Q: What does HSE06 hybrid DFT give for the (100) SnPt$_2$Y$_2$ surface (space group P4/mbm) (slab thickness = 7.6 Å)?
A: The theoretical band gap is 0.00 eV.

Q: What does HSE06+D3(BJ) give for a neutral Te-site vacancy (6-fold site) in BiSb$_2$Te$_4$ (space group R$\bar{3}$m) (calculated in a cell of 28 atoms)?
A: The N(E) within ~0.4 eV of E$_F$ is 0.112 states/eV per atom.

Task: estimate the HSE06 hybrid DFT result for ZrCaP (space group P4/nmm).
Answer: N(E) within ~0.2 eV of E$_F$ 0.197 states/eV per atom

Q: What does RS-DDH give for Mg$_2$SiO$_4$ (magnesium orthosilicate) (space group P$\bar{3}$m1)?
A: The theoretical largest energy gap near the Fermi level is 8.509 eV and the theoretical highest occupied to lowest unoccupied eigenvalue gap is 8.509 eV.
As measured, Mg2SiO4 (forsterite, Pnma) has an optical gap of 7.5 eV (single crystal, onset of absorption, possibly excitonic, band gap may be higher, optical transmission).

Q: What does r2SCAN+rVV10 give for InAlB$_2$Sb$_3$As (space group Cm)?
A: The theoretical band gap is 0.00 eV.

Q: What does HSE06 hybrid DFT give for an As-on-Sb substitution in ordered Ga$_{0.5}$Al$_{0.5}$Sb (space group I$\bar{4}$2d) (1-in-16 replacement)?
A: The theoretical largest energy gap near the Fermi level is 1.235 eV and the theoretical highest occupied to lowest unoccupied eigenvalue gap is 1.235 eV.

Q: What does DFT (PBEsol) give for a neutral Br vacancy (5-fold site) in Na2SnBr4 (space group Cmmm) (28-atom cell, from the pure elements)?
A: The defect formation enthalpy ΔH$_f$ is 3.31 eV.

Task: estimate the DFT (PBEsol) result for the (101) WNb$_4$Si$_3$ surface (space group I4/mcm) (slab thickness = 11.2 Å).
Answer: specific surface energy 2.55 J/m^2